Calculated properties

r2SCAN+rVV10 gives the etch step *Hf + *OH + HCl(g) → *Hf-Cl + H2O(g) (HCl turning OH into H2O) on OH-covered amorphous HfO$_{2}$ (6.7 nm⁻²) (1.19 nm² cell) (remark: not checked against measurements; a better way to the gas may need less; one patch of a glass that a learned potential made) a desorption energy of the product molecule of 1.22 eV. rev-vdW-DF2//r2SCAN+rVV10 predicts that the etch step (*O)SnF3 + H2O(g) → *OH + SnF3(OH)(g) (H2O breaking the last Sn-O back bond; once the site has reacted with 2 HF; Sn in place of the reacting Si atom; the site also has a dative bond to *OH) on α-cristobalite SiO2(101) with 4.9 single silanols per nm² (1.63 nm² cell) (remark: not checked against measurements; a better way to the gas may need less; other bonds change too) has a desorption energy E$_{des}$ of the volatile product of 1.55 eV. HSE06-D3(BJ)//r2SCAN+rVV10 gives the reaction NH2* + H* → NH* + H2(g) (elimination from an adsorbed fragment; the group's H leaves with the other site's H) at two bonded surface atoms (Al-NH2 and N-H) on otherwise uncovered (10$\bar{1}$0) surface of AlN (1.23 nm² cell) (remark: not checked against measurements; other bonds change too; the path's product lies well above the lowest; the surface rearranged as it relaxed) a desorption energy E$_{des}$ (gaseous product) of 0.16 eV. HSE06-D3(BJ)//r2SCAN+rVV10 with a ωB97M-V cluster correction gives the etch step (*Ge)GeF3 + *Ge-F → *Ge + *Ge + GeF4(g) (GeF4 leaving, with a neighbour's F; once the site has reacted with 2 F2) on Ge(110), with one F on each top Ge atom (1.36 nm² cell) (remark: r2SCAN+rVV10 missed its lab check on desorption; a better way to the gas may need less; may include the relief of strain in an etched pit; other bonds change too) a desorption energy E$_{des}$ of the volatile product of -0.18 eV. RPBE//r2SCAN+rVV10 gives the etch step *OH + *OH → *O + H2O(g) (H2O forming from OH and a neighbouring OH; once the site has reacted with 2 HCl) on clean TiO$_{2}$(110) (rutile) (1.15 nm² cell) (remark: not checked against measurements; a better way to the gas may need less; sensitive to the slab's thickness) a desorption energy of the product molecule of 0.75 eV. HSE06-D3(BJ)//r2SCAN+rVV10 with a ωB97M-V cluster correction predicts that the etch step (*Si)3Si(OH) + H2O(g) + H2O(g) → (*Si)2Si(OH)2 + *SiH + H2O(g) (H2O breaking the Si-Si back bond, with a second H2O as the proton's relay) on (111)-oriented Si with 100% of its top-layer atoms carrying one OH apiece (1.15 nm² cell) (remark: not checked against measurements; a better way to the gas may need less) has a desorption energy E$_{des}$ of the volatile product of 0.73 eV. HSE06-D3(BJ)//r2SCAN+rVV10 gives the ligand transfer Cl* + HBr → Br* + HCl, which hands Br to a top Ni atom (originally bonded to 5 Cl) on NiCl$_{2}$ (10$\bar{1}$4) surface (1.44 nm² cell) (remark: not checked against measurements; includes a rearrangement after desorption) a desorption energy of the product molecule of -0.99 eV. HSE06-D3(BJ)//r2SCAN+rVV10 with a ωB97M-V cluster correction gives the etch step (*N)2(*NH)Si(OH) + H2O(g) + NH3(g) → (*N)2Si(OH)2···*NH2 + NH3(g) (H2O adding across the Si-N back bond (to *NH), with NH3 as the proton's relay) on β-Si$_{3}$N$_{4}$(0001) with NH$_{2}$ and NH coverages of 6.0 and 6.0 nm⁻² (1.50 nm² cell) (remark: not checked against measurements; a better way to the gas may need less) a desorption energy E$_{des}$ of the volatile product of 0.44 eV.